Simulation summary

HfV₄O₆ (Pnma) by r2SCAN+U, without spin-orbit coupling, over all directions => m_e* 4.50 mₑ
Gd₂Ge₂O₇ (P4₁2₁2) by HSE06 => calculated VBM–CBM gap 5.67 eV
CrOF (P3̄) by the RPA on formation and cohesion (on r2SCAN's orbitals) (remark: from antiferromagnetic bcc Cr, O2 molecules and F2 molecules) => ACFDT-RPA formation energy -2.49 eV atom⁻¹
Pd₃Cu₂Au₄Sn (101̄1) surface (R3̄m) by r2SCAN+rVV10 => surface formation energy 1.56 J m⁻²
HfTi₂C₂Sb₂ (R3̄m) by r²SCAN => K_0 59 GPa
Ca₂AcPBr₄ (P3m1) by r²SCAN => K_0 14 GPa
ScPtAl (Pnma) by r²SCAN => RMS Fermi velocity v_F,rms 4.68 10⁵ m/s, ħω_p,a 4.23 eV, unscreened plasma frequency along b 4.00 eV, c-axis plasma energy ħω_p 2.83 eV
Sc₉Pt₁₀ (I4/m) by r²SCAN => density 11.22 g/cm^3, energy relative to the most stable decomposition products 59 meV/atom, cohesive energy (E_coh) 6.14 eV atom⁻¹, total DOS at the Fermi energy 0.61 per eV per atom